Calculated properties

Formula, Case, Method, Remark, Result
O2 molecule at an interstitial site in amorphous InGaZnO with an In:Ga:Zn ratio of 2:1:3, "electron chemical potential at the CBM, O2 gas reservoir", HISS, "a learned potential made the glass; not checked against measurements, and a related check on crystals missed; without dispersion", standard deviation of the formation energy across sites adjacent to voids in charge state -1 0.36 eV
an interstitial N2 molecule in amorphous In-Zn oxide (In:Zn = 1:5), "Fermi level at the conduction band minimum, against N2 gas", HSE06 hybrid DFT, a learned potential made the glass; not checked against measurements; without dispersion, standard deviation of the formation energy across sites adjacent to voids in charge state 0 0.49 eV